First-principles data

Ag₂In₂GeO₆ (space group C2/m, monoclinic) / WC / volume 14.5 Å³ per atom
Cu21Si2Ge (space group Immm) / DFT (PBEsol) / volume 11.5 Å³ per atom
Sb₂Te₂Se₃ (space group C2/m, monoclinic) / SevenNet-l3i5+D3(BJ) (machine-learned potential) (remark: doubtful: it relaxed to a cell whose proportions differ from the given one's by over 8%) / volume 29.8 Å³ per atom
copper tin antimonide (CuSnSb) (space group P3m1, trigonal) / SevenNet-l3i5 (machine-learned potential) / volume 25.0 Å³ per atom
BPSe₄ (space group I4̄, tetragonal) / hybrid DFT (HSE06) / volume 23.1 Å³ per atom
Mo₅S₇SeTe₂ (space group Cm, monoclinic) / SevenNet-l3i5+D3(BJ) (machine-learned potential) / volume 18.8 Å³ per atom
La₄CSe₃ (space group P2/c, monoclinic) / DFT (r2SCAN) / volume 26.9 Å³ per atom
intermetallic CrPd₃Cu₃ (space group P6₃/m, hexagonal) / DFT (PBEsol) (remark: not the ground state) / volume 13.1 Å³ per atom
strontium rhodium phosphide (SrRh₅P₂) (space group Immm, orthorhombic) / vdW-DF3-opt2 / volume 15.8 Å³ per atom
intermetallic Pd₆NiAl₂ (space group Fmmm, orthorhombic) / PET-OMat-S (machine-learned potential) / volume 14.4 Å³ per atom
YAu2Ga2 (space group P4/nmm) / DFT (r2SCAN) / volume 19.6 Å³ per atom
Fe4Pd3Ni (space group I4/mmm) / DFT (PBEsol) / volume 12.6 Å³ per atom
MgAu2AgAl2 (space group P-3m1) / PET-MAD-S 1.6 (machine-learned potential) / volume 16.9 Å³ per atom
silver gold iodide (AgAu₂I₄) (space group C2, monoclinic) / DFT (r2SCAN) / volume 35.3 Å³ per atom
Ba₂Cu₂SO₃ (space group Fmmm, orthorhombic) / hybrid DFT (HSE06) / volume 17.6 Å³ per atom
scandium manganese palladium germanide (Sc₃Mn₂PdGe₃) (space group Amm2, orthorhombic) / DFT (PBEsol) (remark: not the ground state) / volume 16.0 Å³ per atom